Simulation summary

At the r²SCAN level, AuGeYb [P63/mmc] shows a ρ_calc of 11.61 g cm⁻³, a decomposition energy ΔEd (compound minus competing phases) of 44 meV atom⁻¹, an E_coh of 3.90 eV atom⁻¹ and a D(EF) of 0.89 per eV per atom.
At the r2SCAN+U level, CuNiO5S [C2/c] shows a ρ_calc of 4.47 g cm⁻³ and a decomposition energy ΔEd (compound minus competing phases) of 75 meV atom⁻¹.